With r2SCAN-D4//ωB97X-D3(BJ), we obtain for Fe(C₆H₆)(C₄H₆) → Fe(C₄H₆) + C₆H₆ (gas phase) (ligand: butadiene) (remark: not checked against measurements; the double hybrid and the other functionals disagree) a bond dissociation energy at 0 K of 2.35 eV.